Computed values

DFT (r2SCAN) gives GaInN₂ (space group Pmc2₁, No. 26) (remark: without LO-TO splitting) a highest Γ-point phonon frequency of 662 cm-1. DFT-PBEsol predicts that RbCsHOCl (space group P1, No. 1) (+0.75% biaxial strain in the (001) plane) has a total energy per atom referenced to zero strain of 0.319 meV per atom and an average in-plane normal stress (+ tensile, − compressive) of 0.257 GPa. hybrid DFT (HSE06) gives LaCuO3 (space group Ama2) a calculated E_g (direct) of 2.708 eV. optB88-vdW predicts that Li3InAl2Te6 (space group I-4) (remark: doubtful: it includes the strain energy of another functional's geometry) has an E_form of -0.7 eV/atom. DFT-PBEsol gives NiRh₂CoLa₂ (space group C2/m, No. 12) (-0.8% uniaxial strain along [010]) an electronic density of states near the Fermi level (within about 0.2 eV) of 0.771 states/eV per atom, a total energy per atom referenced to zero strain of 0.420 meV per atom and a uniaxial stress σ (positive in tension) of -1.087 GPa. DFT-PBEsol gives CrVMoNbC₂ (space group P4mm, No. 99) a volume of 11 Å³ per atom. DFT (r2SCAN) gives LaIrZn (space group P-6m2) (+1.6% uniaxial strain along [1-100]) an electronic density of states near the Fermi level (within about 0.2 eV) of 0.460 states/eV per atom, a Fermi-surface average of v_F of 4.348 10⁵ m/s, a total energy per atom referenced to zero strain of -0.035 meV per atom and a uniaxial stress σ (positive in tension) of -0.271 GPa. SCAN+rVV10 gives GaCu₂Si (space group P4/mmm, No. 123) (on the lattice of Ni2GaSi) an electronic density of states near the Fermi level (within about 0.2 eV) of 0.363 states/eV per atom. revPBE0 gives IrCsSe₂ (space group R3m, No. 160) a calculated band-gap energy of 2.8 eV. DFT-PBEsol predicts that TaLi₃S₄ (space group P-43m, No. 215) has a calculated band-gap energy of 3.2 eV. DFT (r2SCAN) gives K₂PtCl₄ (potassium chloroplatinite) (space group P4/mmm, No. 123) a lattice parameter a of 7.017 angstrom, a length of lattice vector c of 4.125 angstrom, a crystal density of 3.394 g/cc and an average nearest-neighbor distance ⟨d_NN⟩ of 2.577 angstrom. In experiments on it, a = 7.017, c = 4.133 Å and the density is 3.38 g/cm³ (tetragonal, 298 K). r2SCAN+D3(BJ) predicts that CdAsSe3 (space group R-3) (on the lattice of CdPSe3) has an average nearest-neighbor distance ⟨d_NN⟩ of 2.401 angstrom and a ⟨d_NN⟩ (As site, 4-fold coordination) of 2.342 angstrom.